[HSE06 hybrid DFT] ordered Zr₃Ga₀.₅Al₀.₅ in P6̄m2, #187: near-Fermi-level density of states (DOS, window half-width ≈ 0.4 eV) = 0.687 states/eV per atom
[r2SCAN+rVV10] ZrMoHfTaC2N2 in C2/m: near-Fermi-level density of states (DOS, window half-width ≈ 0.4 eV) = 0.315 states/eV per atom
[r2SCAN+rVV10] V₂Se in P4/nmm, #129, I_Se defect, substitution level 1/8: near-Fermi-level density of states (DOS, window half-width ≈ 0.4 eV) = 0.776 states/eV per atom
[DFT (PBEsol)] Ca₄Y₃ScTe₈ in R3̄m, #166: near-Fermi-level density of states (DOS, window half-width ≈ 0.4 eV) = 0.462 states/eV per atom
[r2SCAN meta-GGA] ordered Sn₀.₅Si₁.₅GeC in P3m1, #156, Vac_Si⁰ defect (site 6 of 6), 48 atoms/cell: near-Fermi-level density of states (DOS, window half-width ≈ 0.4 eV) = 0.124 states/eV per atom
[HISS] Hf₂NbTe₆, Vac_Te⁰ defect (next to 3 Hf) in a sheet, 27 atoms/cell: near-Fermi-level density of states (DOS, window half-width ≈ 0.4 eV) = 0.210 states/eV per atom
[BEEF-vdW] Zr₄Ru₅Ga in P4/mmm, #123, Vac_Ru⁰ defect (site 3 of 3), 40 atoms/cell: near-Fermi-level density of states (DOS, window half-width ≈ 0.4 eV) = 0.344 states/eV per atom
[r2SCAN+SOC] CaPt₂AlGe in P4/nmm, #129: near-Fermi-level density of states (DOS, window half-width ≈ 0.4 eV) = 0.492 states/eV per atom